First-principles data

compound & symmetry & system & theory & remark & E_vac − E_CBM [eV] & experiment \\
\hline
tin germanide SnGe & P63mc, no. 186 & (10-10) slab, 7.4 Å film, hydrogen-capped & r²SCAN & - & 3.5 & - \\
gallium aluminum phosphide GaAl2P3 & P3m1, no. 156 & (11-20) slab, 7.7 Å film & HSE & - & 4.1 & - \\
hafnium titanium tin sulfide Hf2TiSnS8 & Pm, no. 6 & two-dimensional structure, 1 layer & HSE03 & - & 5.5 & - \\
copper indium oxide CuInO2 & P3m1, no. 156 & (11-20) slab, 5.1 Å film & revPBE & - & 4.5 & - \\
Hg2SSe & Cm & (010) surface, 4.3 Å film & GGA-PBE & - & 4.0 & - \\
BiInSe3 & P21/m & sheet, 1 layer & PBE0@PBE & - & 4.6 & - \\
indium gallium arsenide In2GaAs3 & - & (11-20) slab, about 11 Å thick ({110} on the underlying cubic axes), with Sb for the outermost As & optB86b-vdW & - & 4.3 & - \\
gallium aluminum nitride GaAl2N3 & P-3m1, no. 164 & (11-20) slab, 8.7 Å film & r²SCAN & - & 4.0 & - \\
tetragonal SnO & - & two-dimensional structure, 2 layers & PBEsol+D3(BJ) & - & 3.6 & SnO (P4/nmm): electron affinity 3.8 eV (printed film about 4 nm thick, UPS) \\
sodium carbide NaC & I41/acd, no. 142 & (110) slab, 7.2 Å film & HSE06@PBE & - & 1.3 & - \\
MoSeTe & Pm, no. 6 & two-dimensional structure, 2 layers & rSCAN & doubtful & 4.0 & - \\
CdAs & Pbca & (001) surface, 8.0 Å film & rev-vdW-DF2 & - & 4.1 & - \\
indium gallium phosphide In3GaP4 & R3m, no. 160 & (11-20) slab, 6.1 Å film & PBE+D3 & - & 4.5 & - \\
Sb2Se3 & Pnma, no. 62 & two-dimensional structure, 3 layers & LDA & - & 4.3 & Sb2Se3 (Pnma): electron affinity 4.15 eV \\
BiSc3Se2TeS3 & - & sheet & PBEsol0 & doubtful & 4.5 & - \\
Bi2Sb4Se2Te7 & C2/m, no. 12 & two-dimensional structure, 2 layers & PBE+D3(BJ) & - & 4.4 & - \\